Calculated properties

compound	method	remark	Mo-C distance in the transition state (breaking bond) [Å]	magnitude of the transition state's imaginary frequency (rigid slab) [cm-1]	net Bader charge on the adsorbate in the transition state [e]	zero-point correction to the forward barrier [eV]
reaction Mo(CH2CCH2)Cp(CO)2* → MoCp(CO)2* + CH2CCH2* on Mo(321)	rev-vdW-DF2	the barrier may be too low, as DFT didn't follow the whole path	3.68	142	-3.56	-0.10